Computed values

low-density a-InGaZnO4 model with ρ = 5.53 g·cm⁻³, O atom (bonded to 1 In, 1 Ga and 2 Zn; 3.33 Å from the defect) at interstitial H (charge -1; as H on metal; nearest metals Zn at 1.6 Å, Zn at 1.7 Å, In at 3.2 Å, In at 3.4 Å and Zn at 3.4 Å) by HSE06 on r2SCAN geometries (remark: such values missed their lab check; a learned potential made the glass; usually not the lowest form at this charge) => quadrupole coupling C_Q of ¹⁷O 1.34 MHz